Calculated properties

- Al4Ga2O9 (C2/m): r2SCAN meta-GGA volume per atom 9.7 Å³/atom
- Mo3NH3 (R-3m), non-spin-polarized: r2SCAN meta-GGA volume per atom 8.8 Å³/atom
- TaMo2O8 (Cm): r²SCAN+U+rVV10 volume per atom 14.3 Å³/atom
- Al7ZnOs5 (I4mm): r2SCAN meta-GGA volume per atom 13.7 Å³/atom